Calculated properties

the reaction RuO(OH)* + H* → RuO* + H2O* on Ru(0001) by optB88-vdW//rev-vdW-DF2 (remark: the same calculation in rev-vdW-DF2 missed its lab check; the saddle is only one stage's, and another may be higher; DFT didn't follow the whole path; the saddle is mainly another motion than the bond's breaking) → activation barrier with respect to the separately adsorbed reactants 1.16 eV
Cu (copper) (Fm-3m, No. 225), tensile loading in the [111] direction, uniaxial stress state by DFT-r2SCAN → ε_trans along [1-10] at ε_axial = +1% -0.3 %, ε_trans along [1-10] at ε_axial = +2.5% -0.6 %, ε_trans along [1-10] at ε_axial = +5% -1.1 %, ε_trans along [1-10] at ε_axial = +7.5% -1.5 %, ε_trans along [1-10] at ε_axial = +10% -1.8 %